Relaxed structures from a DFT study of one K atom on free-standing monolayer 1H-MoS2 with O in place of both S atoms of one column

They can include metastable forms and reference structures, such as a clean host or a free molecule. Learned potentials proposed many of the starting structures, and made any amorphous part.

A slab (KMo27O2S52, net moment 1 μB), relaxed in r2SCAN+rVV10:
82
Lattice="14.2758 8.2421 0 -14.2758 8.2421 0 0 0 17" pbc="T T F"
S -1.565 2.692 5.936
S 1.575 2.689 5.93
S 4.759 2.748 5.935
S -4.748 2.751 5.938
S -9.529 5.509 5.935
S -6.346 5.501 5.939
S -3.164 5.477 5.939
S 0.006 5.479 5.935
S 3.173 5.48 5.937
S 6.355 5.5 5.937
S 9.542 5.509 5.933
S -4.752 8.245 5.94
S -1.582 8.239 5.939
S 1.591 8.239 5.939
S 4.764 8.247 5.94
S -11.16 8.262 5.929
S -7.944 8.25 5.937
S 7.954 8.255 5.939
S 11.17 8.262 5.936
S -6.335 10.996 5.937
S -3.151 11.004 5.939
S 0.008 10.997 5.938
S 3.161 11.006 5.939
S 6.344 10.995 5.939
S -1.536 13.786 5.937
S 1.548 13.784 5.936
O 0.011 0.007 6.321
Mo -1.461 0.854 7.474
Mo 1.485 0.858 7.474
Mo -3.158 3.642 7.493
Mo 0.01 3.634 7.484
Mo 3.165 3.64 7.488
Mo -6.342 3.667 7.492
Mo 6.35 3.667 7.488
Mo -11.124 6.435 7.484
Mo -7.94 6.42 7.489
Mo -4.751 6.407 7.491
Mo -1.581 6.399 7.49
Mo 1.589 6.399 7.489
Mo 4.762 6.408 7.489
Mo 7.95 6.419 7.488
Mo 11.136 6.43 7.483
Mo -9.542 9.163 7.488
Mo -6.346 9.162 7.489
Mo -3.163 9.165 7.491
Mo 0.005 9.159 7.492
Mo 3.173 9.167 7.491
Mo 6.355 9.163 7.491
Mo 9.547 9.171 7.491
Mo -4.742 11.918 7.488
Mo -1.561 11.926 7.492
Mo 1.575 11.928 7.493
Mo 4.751 11.917 7.49
Mo 0.009 14.793 7.474
O 0.016 0.01 8.658
S -1.555 2.683 9.034
S 1.571 2.682 9.034
S 4.76 2.748 9.041
S -4.75 2.752 9.046
S -9.532 5.512 9.039
S -6.348 5.503 9.042
S -3.163 5.479 9.043
S 0.007 5.474 9.039
S 3.173 5.479 9.04
S 6.356 5.5 9.04
S 9.543 5.51 9.038
S -4.754 8.246 9.041
S -1.583 8.238 9.043
S 1.591 8.236 9.042
S 4.764 8.245 9.041
S -11.168 8.263 9.034
S -7.945 8.251 9.04
S 7.952 8.251 9.04
S 11.176 8.259 9.031
S -6.336 10.997 9.04
S -3.154 11.003 9.041
S 0.008 10.995 9.046
S 3.163 11.006 9.043
S 6.342 10.996 9.043
S -1.535 13.792 9.032
S 1.546 13.796 9.034
K 13.748 7.949 11.071

A slab (KMo27O2S52, net moment 1 μB), relaxed in r2SCAN+rVV10:
82
Lattice="14.2758 8.2421 0 -14.2758 8.2421 0 0 0 17" pbc="T T F"
S -4.755 2.747 5.939
S -1.572 2.687 5.936
S 1.568 2.686 5.929
S 4.752 2.744 5.935
S -9.537 5.505 5.936
S -6.354 5.496 5.939
S -3.171 5.473 5.939
S -0.001 5.475 5.935
S 3.166 5.476 5.937
S 6.348 5.496 5.937
S 9.534 5.506 5.934
S -7.952 8.246 5.938
S -4.76 8.24 5.939
S -1.589 8.235 5.939
S 1.584 8.235 5.939
S 4.757 8.243 5.94
S -11.168 8.258 5.93
S 7.947 8.25 5.94
S 11.164 8.258 5.936
S -6.343 10.992 5.937
S -3.158 10.999 5.938
S 0.001 10.993 5.938
S 3.154 11.002 5.94
S 6.337 10.991 5.94
S -1.544 13.781 5.937
S 1.541 13.78 5.937
O 0.003 0.004 6.321
Mo -1.469 0.851 7.474
Mo 1.478 0.855 7.474
Mo -3.165 3.638 7.493
Mo 0.003 3.63 7.484
Mo 3.157 3.636 7.488
Mo 6.343 3.662 7.489
Mo -11.131 6.431 7.485
Mo -7.947 6.415 7.489
Mo -4.758 6.403 7.491
Mo -1.588 6.395 7.49
Mo 1.582 6.395 7.489
Mo 4.754 6.404 7.49
Mo 7.943 6.414 7.489
Mo 11.128 6.426 7.484
Mo -9.549 9.16 7.488
Mo -6.353 9.158 7.489
Mo -3.171 9.16 7.491
Mo -0.003 9.155 7.492
Mo 3.166 9.163 7.492
Mo 6.348 9.159 7.492
Mo 9.541 9.166 7.492
Mo -4.75 11.914 7.488
Mo -1.568 11.92 7.491
Mo 1.566 11.923 7.493
Mo 4.744 11.913 7.491
Mo 7.927 11.905 7.493
Mo 0.001 14.79 7.474
O 0.008 0.008 8.659
S -4.757 2.748 9.046
S -1.563 2.68 9.034
S 1.564 2.679 9.034
S 4.752 2.745 9.041
S -9.539 5.508 9.04
S -6.355 5.499 9.043
S -3.17 5.475 9.043
S 0 5.471 9.039
S 3.165 5.475 9.04
S 6.349 5.495 9.04
S 9.536 5.506 9.039
S -7.952 8.247 9.04
S -4.761 8.242 9.041
S -1.59 8.233 9.042
S 1.584 8.232 9.042
S 4.756 8.241 9.042
S 7.945 8.247 9.041
S -11.176 8.259 9.034
S 11.171 8.255 9.033
S -6.343 10.993 9.04
S -3.162 10.999 9.04
S 0 10.99 9.046
S 3.156 11.002 9.043
S 6.335 10.992 9.043
S -1.544 13.786 9.03
S 1.538 13.792 9.034
K -0.501 16.124 11.071

A slab (KMo27O2S52, net moment 1 μB), relaxed in r2SCAN+rVV10:
82
Lattice="14.2758 8.2421 0 -14.2758 8.2421 0 0 0 17" pbc="T T F"
S -1.569 2.704 5.937
S 1.57 2.7 5.935
S -4.756 2.759 5.937
S 4.756 2.758 5.94
S -9.532 5.519 5.934
S -6.349 5.515 5.938
S -3.171 5.492 5.937
S 0.002 5.488 5.934
S 3.171 5.49 5.941
S 6.35 5.513 5.941
S 9.537 5.52 5.936
S -11.161 8.273 5.934
S -7.95 8.265 5.939
S -4.758 8.258 5.939
S -1.585 8.253 5.937
S 1.586 8.251 5.937
S 4.761 8.256 5.94
S 7.951 8.266 5.94
S 11.163 8.273 5.938
S -6.339 11.011 5.939
S -3.158 11.019 5.938
S 0.002 11.01 5.935
S 3.16 11.018 5.937
S 6.339 11.007 5.939
S -1.539 13.799 5.93
S 1.543 13.796 5.929
O 0.005 0.009 6.321
Mo -1.465 0.859 7.472
Mo 1.474 0.861 7.475
Mo 0.004 3.648 7.483
Mo -6.346 3.68 7.492
Mo -3.171 3.655 7.49
Mo 3.165 3.65 7.493
Mo 6.346 3.68 7.493
Mo -11.132 6.438 7.483
Mo -7.943 6.433 7.489
Mo -4.757 6.422 7.49
Mo -1.584 6.412 7.488
Mo 1.584 6.412 7.489
Mo 4.758 6.42 7.492
Mo 7.945 6.433 7.491
Mo 11.137 6.437 7.485
Mo -9.543 9.175 7.492
Mo -6.351 9.175 7.491
Mo -3.167 9.179 7.489
Mo 0.001 9.173 7.489
Mo 3.169 9.178 7.49
Mo 6.352 9.174 7.492
Mo 9.542 9.182 7.493
Mo -4.746 11.931 7.49
Mo -1.567 11.947 7.489
Mo 1.572 11.945 7.488
Mo 4.747 11.929 7.489
Mo 0.003 14.791 7.474
O 0.006 0.003 8.658
S -1.566 2.702 9.028
S 1.562 2.693 9.036
S -4.758 2.761 9.046
S 4.758 2.757 9.046
S -9.536 5.52 9.039
S -6.35 5.517 9.042
S -3.17 5.494 9.04
S 0.001 5.486 9.039
S 3.169 5.493 9.042
S 6.351 5.514 9.044
S 9.541 5.521 9.04
S -11.172 8.269 9.034
S -7.949 8.262 9.043
S -4.757 8.258 9.041
S -1.584 8.253 9.04
S 1.585 8.251 9.041
S 4.759 8.258 9.042
S 7.95 8.264 9.044
S 11.176 8.27 9.033
S -6.336 11.01 9.043
S -3.157 11.019 9.04
S 0.003 11.01 9.041
S 3.159 11.019 9.04
S 6.336 11.009 9.042
S -1.534 13.806 9.035
S 1.539 13.803 9.033
K -0.174 0.6 11.071

A slab (KMo27O2S52, net moment 1 μB), relaxed in r2SCAN+rVV10:
82
Lattice="14.2758 8.2421 0 -14.2758 8.2421 0 0 0 17" pbc="T T F"
S -1.579 2.674 5.413
S -0.039 5.387 5.417
S 3.161 5.418 5.396
S -6.412 5.515 5.428
S -3.208 5.477 5.413
S 6.32 5.503 5.393
S 9.51 5.501 5.397
S -9.598 5.559 5.438
S -8.018 8.238 5.417
S -4.801 8.23 5.4
S -1.618 8.211 5.393
S 1.555 8.202 5.392
S 4.718 8.244 5.385
S 7.897 8.254 5.385
S 11.108 8.252 5.407
S -9.552 10.947 5.389
S -6.371 10.988 5.394
S -3.196 10.98 5.389
S -0.031 10.99 5.393
S 3.12 11.021 5.402
S 6.294 11.011 5.401
S 9.474 11.002 5.4
S -1.569 13.764 5.427
S 1.529 13.915 5.454
S 1.578 2.223 6.14
Mo 1.56 6.352 6.949
Mo 7.91 6.421 6.943
Mo -3.203 9.146 6.949
Mo -0.031 9.138 6.939
Mo 3.131 9.158 6.939
Mo 6.304 9.164 6.945
Mo 9.475 9.166 6.942
Mo -4.778 11.903 6.948
Mo -3.203 3.642 6.958
Mo -0.033 3.605 6.988
Mo 3.187 3.634 6.955
Mo 6.325 3.676 6.951
Mo -8.002 6.436 6.994
Mo -4.796 6.406 6.965
Mo -1.613 6.385 6.964
Mo 4.729 6.413 6.951
Mo 11.095 6.416 6.959
Mo 12.683 9.124 6.966
Mo -9.523 9.208 7.001
Mo -6.386 9.155 6.953
Mo -1.618 11.89 6.951
Mo 1.528 11.939 6.953
Mo 4.714 11.925 6.965
Mo 7.883 11.912 6.964
Mo -0.078 14.712 7.024
Mo 3.141 14.627 7.071
O 0.015 0.04 7.587
S -11.364 8.39 8.196
S -1.576 2.708 8.524
S 4.733 2.793 8.54
S -6.389 5.503 8.524
S -3.205 5.476 8.515
S -0.011 5.45 8.518
S 3.141 5.459 8.507
S 6.325 5.51 8.501
S 9.494 5.497 8.502
S -4.793 8.242 8.51
S -1.612 8.227 8.504
S 1.555 8.21 8.487
S 4.715 8.248 8.5
S 7.895 8.248 8.501
S -7.987 8.293 8.543
S 11.096 8.269 8.503
S -6.368 10.997 8.502
S -3.202 10.976 8.508
S -0.029 10.969 8.495
S 3.108 10.996 8.497
S 6.298 10.987 8.512
S 9.475 10.989 8.507
S -1.598 13.735 8.538
S 4.713 13.726 8.579
S 1.508 13.765 8.56
S 1.407 2.655 10.194
Mo -11.879 8.959 10.427
K 13.201 8.841 10.888
O -13.011 7.822 11.047
S -10.109 9.07 11.616

A slab (KMo27O2S52, net moment 1 μB), relaxed in r2SCAN+rVV10:
82
Lattice="14.2758 8.2421 0 -14.2758 8.2421 0 0 0 17" pbc="T T F"
S -4.757 2.749 5.937
S -1.573 2.689 5.937
S 1.566 2.686 5.93
S 4.751 2.745 5.935
S -9.537 5.506 5.934
S -6.354 5.499 5.938
S -3.173 5.474 5.94
S -0.003 5.475 5.936
S 3.163 5.477 5.937
S 6.346 5.497 5.936
S 9.533 5.506 5.933
S -7.953 8.248 5.936
S -4.761 8.242 5.94
S -1.591 8.237 5.94
S 1.581 8.236 5.939
S 4.754 8.243 5.939
S -11.168 8.259 5.929
S 7.944 8.251 5.937
S 11.161 8.258 5.936
S -6.344 10.994 5.937
S -3.159 11.001 5.94
S -0.002 10.995 5.939
S 3.152 11.003 5.938
S 6.335 10.993 5.938
S -1.544 13.783 5.936
S 1.539 13.781 5.934
O 0.003 0.002 6.32
Mo -1.468 0.849 7.473
Mo 1.477 0.854 7.474
Mo -3.169 3.639 7.493
Mo 0.002 3.631 7.485
Mo 3.156 3.636 7.488
Mo 6.341 3.664 7.488
Mo -11.133 6.431 7.482
Mo -7.948 6.417 7.488
Mo -4.76 6.405 7.491
Mo -1.589 6.396 7.491
Mo 1.58 6.396 7.489
Mo 4.753 6.405 7.489
Mo 7.941 6.416 7.488
Mo 11.128 6.425 7.483
Mo -9.55 9.16 7.487
Mo -6.355 9.16 7.489
Mo -3.172 9.162 7.492
Mo -0.004 9.157 7.493
Mo 3.164 9.164 7.491
Mo 6.345 9.16 7.49
Mo 9.536 9.169 7.49
Mo -4.751 11.915 7.489
Mo -1.569 11.925 7.493
Mo 1.567 11.926 7.492
Mo 4.742 11.914 7.489
Mo 7.925 11.907 7.491
Mo 0.001 14.788 7.474
O 0.009 0.004 8.658
S -4.76 2.749 9.045
S -1.564 2.68 9.034
S 1.563 2.678 9.034
S 4.751 2.745 9.04
S -9.54 5.508 9.038
S -6.357 5.5 9.042
S -3.172 5.476 9.043
S -0.001 5.471 9.04
S 3.164 5.476 9.04
S 6.347 5.497 9.039
S 9.534 5.507 9.038
S -7.954 8.247 9.039
S -4.763 8.243 9.041
S -1.591 8.235 9.043
S 1.583 8.234 9.042
S 4.755 8.242 9.04
S 7.942 8.249 9.039
S -11.176 8.259 9.033
S 11.164 8.256 9.028
S -6.344 10.994 9.04
S -3.163 11.002 9.041
S 0 10.993 9.046
S 3.155 11.004 9.042
S 6.333 10.993 9.041
S -1.542 13.793 9.034
S 1.538 13.792 9.033
K 13.686 8.098 11.071

A slab (KMo27O2S52, net moment 1 μB), relaxed in r2SCAN+rVV10:
82
Lattice="14.2758 8.2421 0 -14.2758 8.2421 0 0 0 17" pbc="T T F"
S -1.581 2.697 5.928
S 1.559 2.696 5.928
S -4.764 2.755 5.935
S 4.742 2.754 5.935
S -9.546 5.516 5.933
S -6.363 5.506 5.936
S -3.18 5.485 5.934
S -0.011 5.486 5.93
S 3.157 5.484 5.934
S 6.34 5.505 5.936
S 9.525 5.516 5.932
S -1.599 8.245 5.935
S 1.577 8.244 5.935
S -11.178 8.268 5.931
S -7.962 8.258 5.938
S -4.771 8.252 5.937
S 4.749 8.252 5.937
S 7.94 8.258 5.937
S 11.156 8.268 5.931
S -6.352 11.001 5.936
S -3.168 11.01 5.936
S -0.01 11.002 5.933
S 3.146 11.01 5.936
S 6.33 11.001 5.936
S -1.554 13.79 5.935
S 1.533 13.789 5.936
O -0.01 0.017 6.319
Mo -1.485 0.865 7.472
Mo 1.463 0.865 7.472
Mo -3.171 3.648 7.486
Mo -0.011 3.641 7.479
Mo 3.148 3.648 7.486
Mo -6.356 3.672 7.488
Mo 6.334 3.672 7.488
Mo -11.139 6.441 7.482
Mo -7.956 6.424 7.488
Mo -4.768 6.413 7.487
Mo -1.597 6.405 7.485
Mo 1.574 6.405 7.485
Mo 4.746 6.413 7.487
Mo 7.934 6.424 7.487
Mo 11.118 6.441 7.482
Mo -9.559 9.171 7.49
Mo -6.362 9.168 7.489
Mo -3.18 9.171 7.488
Mo -0.011 9.164 7.488
Mo 3.159 9.171 7.488
Mo 6.34 9.168 7.489
Mo 9.537 9.172 7.489
Mo -4.758 11.923 7.487
Mo -1.577 11.928 7.488
Mo 1.556 11.927 7.489
Mo 4.736 11.922 7.487
Mo -0.011 14.804 7.469
O -0.01 0.021 8.656
S -1.575 2.691 9.029
S 1.552 2.691 9.03
S -4.763 2.757 9.041
S 4.742 2.757 9.041
S -9.548 5.517 9.037
S -6.363 5.506 9.039
S -3.178 5.485 9.038
S -0.011 5.481 9.035
S 3.155 5.485 9.038
S 6.341 5.506 9.039
S 9.527 5.518 9.037
S -1.599 8.242 9.038
S 1.577 8.241 9.038
S -11.189 8.267 9.035
S -7.96 8.256 9.039
S -4.77 8.251 9.038
S 4.749 8.251 9.038
S 7.938 8.256 9.038
S 11.167 8.267 9.034
S -6.351 11.002 9.039
S -3.169 11.009 9.039
S -0.011 10.998 9.043
S 3.148 11.009 9.039
S 6.329 11.001 9.039
S -1.553 13.797 9.027
S 1.531 13.796 9.027
K -0.013 15.878 11.072
